First-principles data

compound  symmetry  system  functional  remark  result
BaC2  C2/c  -  DFT (r2SCAN)  doubtful  c 8.233 Å
PbZrO3  P21/m  -1.2% uniaxial strain along [010]  PET-OMAD-S (machine-learned potential)  -  E_strain 0.847 meV per atom; uniaxial stress σ (positive in tension) -1.686 GPa
Hf3ScBi2  P-4m2  -  DFT (LDA)  -  density of states within about 0.2 eV of the Fermi energy 0.978 states/eV per atom
Nb3Mo13  Amm2, no. 38  biaxially strained by -2.4% in the (001) plane  DFT (r2SCAN)  -  a-axis lattice constant 8.749 Å; cell parameter along the b axis 6.205 Å; c 9.208 Å; volumetric mass density 10.14 g/cc; mean nearest-neighbour distance 2.672 Å; shortest Nb–neighbor distance in the first coordination shell 2.685 Å
C40 TiSi2  P6222  -2% biaxial strain in the (10-10) plane  PET-MAD-S 1.6 (machine-learned potential)  -  E_strain 12.66 meV per atom; mean biaxial stress (tension positive) -7.733 GPa
CuAgB2S4  I-4, no. 82  -  DFT-PBEsol  -  average volume per atom 14.8 Å³/atom
VZr2SSe5  Cm, no. 8  -  rev-vdW-DF2  -  average volume per atom 22.8 Å³/atom
PdS2Br6  P-1, no. 2  at p = 2 GPa  r2SCAN+rVV10  -  a-axis lattice constant 3.963 Å; cell parameter along the b axis 7.305 Å; c 8.455 Å; volumetric mass density 4.674 g/cc; mean nearest-neighbour distance 2.272 Å; shortest S–neighbor distance in the first coordination shell 2.192 Å
Ta2Sn2S7Se  P3m1, no. 156  -  rVV10  -  average volume per atom 22.1 Å³/atom
C30H36Br2N2O4  P-1, no. 2  at p = 1 GPa  rVV10  doubtful: the cell isn't fully relaxed  average electron effective mass 3.09 m_e
C12H4I4Te2S4  P-1, no. 2  -  vdW-DF2  -  average volume per atom 21.8 Å³/atom
CO  Pnma, no. 62  at p = 0.5 GPa  evGW0@PBEsol  -  calculated energy gap 11.29 eV